Calculated properties

CsMnRu₂O₈ (space group #2) | r2SCAN | mean electron mass: 5.00 m_e
Cr₆AlGe (space group #200) | r2SCAN (remark: metallic, and in good metals electrons carry most of the heat) | bulk over shear modulus: 0.87 | longitudinal sound speed: 5.84 km/s | transverse sound speed: 3.93 km/s | mean sound speed: 4.29 km/s | Debye temperature: 542 K | minimum lattice thermal conductivity: 1.4 W/(m K)
KNdP₄O₁₂ (space group #4) | r2SCAN | mean Bader charge (K): 0.90 e | mean Bader charge (Nd): 2.42 e | mean Bader charge (P): 3.88 e | mean Bader charge (O): -1.57 e
Sc4SiC2Bi (space group P-6m2) | r2SCAN | energy of formation: -0.71 eV/atom
SrCl₆F₂ (space group #2) | r2SCAN+rVV10 | energy above hull: 106 meV/atom | cohesive energy: 2.75 eV/atom | density: 2.58 g/cm³
C₁₇H₁₅BrO (space group #5) | r2SCAN+rVV10 | bulk over shear modulus: 2.30 | longitudinal sound speed: 3.41 km/s | transverse sound speed: 1.79 km/s | mean sound speed: 2.00 km/s | Debye temperature: 279 K | minimum lattice thermal conductivity: 0.85 W/(m K)
CaPt₂Zn₃ (space group #191) | r2SCAN | energy of formation: -0.73 eV/atom
C₁₀H₁₄B₂CdCl₄N₂O₄ (space group #2) | r2SCAN+rVV10 | energy of formation: -0.64 eV/atom